DFT results

amorphous In-Ga-Zn-O (In:Ga:Zn = 1:4:1), O atom (bonded to 1 In, 1 Ga and 1 Zn; 3.89 Å from the defect) at an O vacancy (charge +2; the missing O was bonded to 1 In and 2 Ga; nearest metals Ga at 2.1 Å, In at 2.1 Å, Ga at 2.6 Å, Ga at 3.0 Å and In at 3.5 Å) | HSE06 on r2SCAN geometries (remark: such values missed their lab check; a learned potential made the glass) | ¹⁷O quadrupole coupling constant (C_Q): 5.08 MHz
amorphous In-Ga-Zn oxide (In:Ga:Zn = 2:3:1), O atom (bonded to 3 In and 1 Ga; to 2 In and 1 Ga without the defect; 3.52 Å from the defect) at an O vacancy (charge +2; the missing O was bonded to 1 In and 2 Ga; nearest metals Ga at 2.0 Å, In at 2.0 Å, Ga at 3.0 Å, Ga at 3.1 Å and Ga at 3.5 Å) | LAK on r2SCAN geometries (remark: such values missed their lab check; a learned potential made the glass) | ¹⁷O quadrupole coupling constant (C_Q): 2.92 MHz
amorphous Ga-Zn oxide (Ga:Zn = 5:1), O atom (bonded to 2 Ga and 1 Zn; 2.78 Å from the defect) at an O vacancy (charge +2; the missing O was bonded to 2 Ga and 1 Zn; nearest metals Ga at 2.1 Å, Ga at 2.5 Å, Zn at 2.6 Å, Ga at 2.9 Å and Ga at 3.3 Å) | LAK on r2SCAN geometries (remark: such values missed their lab check; a learned potential made the glass; includes a lasting rearrangement of the glass) | ¹⁷O quadrupole coupling constant (C_Q): 4.60 MHz
indium gallium oxide (amorphous, 1 In per 2 Ga), O atom (bonded to 1 In and 2 Ga; 3.08 Å from the defect) at an O vacancy (charge 0; the missing O was bonded to 3 Ga; nearest metals Ga at 1.4 Å, Ga at 1.6 Å, Ga at 2.3 Å, In at 3.2 Å and In at 3.7 Å) | LAK on r2SCAN geometries (remark: such values missed their lab check; a learned potential made the glass; includes a lasting rearrangement of the glass) | ¹⁷O quadrupole coupling constant (C_Q): 3.79 MHz